DFT results

Compound, Symmetry, Method, Remark, Result
Cs3WF8, "I-42m, No. 121", r2SCAN+U, -, field gradient Vzz (W) 20.2 ×10²¹ V/m²; field gradient's asymmetry (W) 0.00
La6Ru2Zn, "C2/m, No. 12", r2SCAN, -, "electrons per atom (filled shells, Zn 3d) 9.9; band centre from the Fermi level (filled shells, Zn 3d) -7.07 eV"
Ag2GeBr4, "Fdd2, No. 43", r2SCAN+rVV10 shifted to the HSE06 gap, -, refractive index at long wavelengths 2.28; electronic permittivity 5.20; refractive index at 589 nm 2.40; birefringence at long wavelengths 0.059; birefringence at 589 nm 0.073; Abbe number 13
CaYGaGe, Amm2, r2SCAN, -, formation energy -0.8 eV per atom
KTlSe3, "Cmc21, No. 36", r2SCAN+rVV10, -, nearest neighbours (Se–Se) 2.40 Å; nearest neighbours (Tl–Se) 3.21 Å; nearest neighbours (K–Se) 3.26 Å
Ti(SO4)2, C2/m, r2SCAN+rVV10 shifted to the HSE06 gap, -, onset of direct absorption at 1 per μm 3.99 eV; calculated onset above band gap 0.07 eV; onset of direct absorption at 10 per μm 4.43 eV; direct absorption at 589 nm 0.00 per μm; efficiency of an ideal solar cell 0.5 μm thick by direct absorption 0.0 %
TlTaSBr4, "C2, No. 5", r2SCAN+rVV10, -, mean Bader basin volume (Tl) 31.2 Å³; mean Bader basin volume (Ta) 12.4 Å³; mean Bader basin volume (S) 28.0 Å³; mean Bader basin volume (Br) 33.5 Å³
alpha-VTeO4, P21/c, r2SCAN+U+rVV10 shifted to the HSE06 gap, -, onset of direct absorption at 1 per μm 3.58 eV; calculated onset above band gap 0.17 eV; onset of direct absorption at 10 per μm 5.34 eV; direct absorption at 589 nm 0.00 per μm; efficiency of an ideal solar cell 0.5 μm thick by direct absorption 1.0 %
Ag4AuTe5, I4/m, r2SCAN+rVV10, -, "electrons per atom (filled shells, Te 5p) 4.5; band centre from the Fermi level (filled shells, Te 5p) -3.02 eV"
RbTl2ScF6, "P21/c, No. 14", r2SCAN with spin–orbit coupling, -, valence spin splitting 0.00 meV; valence spin splitting coefficient α 0.00 eV Å; conduction spin splitting 0.00 meV; conduction spin splitting coefficient α 0.00 eV Å
YScMo2C3, Cm, r2SCAN, -, plasma frequency 2.58 eV; rms Fermi velocity 3.32 ×10⁵ m/s; resistivity times mean free path 27.4 ×10⁻¹⁶ Ω m²; lowest plasma frequency 1.92 eV; highest plasma frequency 3.20 eV; resistivity times mean free path along best axis 18.0 ×10⁻¹⁶ Ω m²
KInP2S7, C2, r2SCAN, -, r2SCAN gap without the coupling 2.52 eV
MnUTe3, "Cmcm, No. 63", r2SCAN+rVV10, -, states at the Fermi level 0.48 per eV per atom
Sr2NiPt4Sb3, "P-4m2, No. 115", r2SCAN, -, plasma frequency 3.69 eV; rms Fermi velocity 4.67 ×10⁵ m/s; resistivity times mean free path 19.2 ×10⁻¹⁶ Ω m²; lowest plasma frequency 2.40 eV; highest plasma frequency 4.18 eV; resistivity times mean free path along best axis 15.2 ×10⁻¹⁶ Ω m²
PdCuAu4, "C2/m, No. 12", r2SCAN, -, unscreened plasma energy of free electrons 7.27 eV; least unscreened plasma energy over polarisations 6.80 eV; plasmonic quality −ε1/ε2 at 633 nm 0.84; sunlight absorbed by an opaque piece 28 %; daylight through a 10 nm film 35 %; width of hyperbolic range 0.00 eV
SrMnHf2N4, "Cmcm, No. 63", r2SCAN, -, volume 13 Å³ per atom
Mg5Pt4Cu, "P4/mmm, No. 123", r2SCAN, -, interband ε2 (3 eV) 8.5; interband ε2 (5 eV) 4.5
Ba4FeNbO8, "P21/c, No. 14", HSE06, -, sizes of the largest moments within atomic spheres (Fe) 3.73 μB; sizes of the largest moments within atomic spheres (O) 0.21 μB
BaAuBi, "P63/mmc, No. 194", r2SCAN+rVV10, -, "electrons per atom (filled shells, Ba 5p) 6.0; band centre from the Fermi level (filled shells, Ba 5p) -14.12 eV; electrons per atom (filled shells, Au 5d) 9.8; band centre from the Fermi level (filled shells, Au 5d) -4.70 eV; electrons per atom (filled shells, Bi 6s) 1.8; band centre from the Fermi level (filled shells, Bi 6s) -11.18 eV"
baddeleyite-type LuOF, -, r2SCAN, -, mean Bader basin volume (Lu) 11.8 Å³; mean Bader basin volume (O) 13.8 Å³; mean Bader basin volume (F) 14.2 Å³
Ba3Zn8In3, "Immm, No. 71", r2SCAN, -, width of hyperbolic range 0.00 eV; mean interband ε2 from 800 to 2500 nm 50
RhSbSe3, "Pnma, No. 62", r2SCAN, -, nearest neighbours (Rh–Se) 2.48 Å; nearest neighbours (Sb–Se) 2.66 Å
NaAgBrCl, "P-6m2, No. 187", r2SCAN+rVV10, -, electron mass (in the ab plane) 0.28 m_e; electron mass (along c) 0.38 m_e
ZnNiF5, "C2/c, No. 15", HSE06, -, sizes of the largest moments within atomic spheres (Ni) 0.88 μB
Cu2Hg2SF6, "Fd-3m, No. 227", r2SCAN, -, calculated whole band gap of the insulating spin 1.35 eV
Y3NiPt2Pb3, "P-62m, No. 189", r2SCAN, -, unscreened plasma energy of free electrons 3.36 eV; least unscreened plasma energy over polarisations 2.16 eV; lowest plasmon 13.28 eV; sunlight absorbed by an opaque piece 43 %; daylight through a 10 nm film 22 %; width of hyperbolic range 0.00 eV
Sc8GeAs3Te4, "R-3m, No. 166", r2SCAN, -, unscreened plasma energy of free electrons 3.49 eV; least unscreened plasma energy over polarisations 2.63 eV; lowest plasmon 16.83 eV; sunlight absorbed by an opaque piece 61 %; daylight through a 10 nm film 41 %; width of hyperbolic range 0.20 eV
Tl2BaP4O12, I-4, r2SCAN with spin–orbit coupling, -, valence spin splitting 0.00 meV; conduction spin splitting 160 meV
Rb2Ce2S5, "Cmce, No. 64", r2SCAN+rVV10, -, gap slope with pressure 0.5 meV/GPa; calculated gap slope with log volume -0.02 eV; calculated least direct gap slope with log volume -0.04 eV; hydrostatic bulk modulus 44.9 GPa
Y3Ni2Pd, "P4/mmm, No. 123", r2SCAN, -, reflectance (450 nm) 41 %; reflectance (550 nm) 45 %; reflectance (633 nm) 50 %; reflectance (650 nm) 52 %
La2Pd3AuSi4, "P-4m2, No. 115", r2SCAN, "metallic, and in good metals electrons carry most of the heat", bulk over shear modulus 2.21; longitudinal sound speed 5.03 km/s; transverse sound speed 2.67 km/s; mean sound speed 2.99 km/s; Debye temperature 336 K; minimum lattice thermal conductivity 0.82 W/(m K)
LiThPdIn, "F-43m, No. 216", r2SCAN, -, electron density of states mass 1.9 m_e; effective density of conduction states at 300 K 6.5e+19 per cm³; distance to the next conduction band 1.55 eV; hole mass 0.69 m_e; hole density of states mass 2.7 m_e; effective density of valence states at 300 K 1.1e+20 per cm³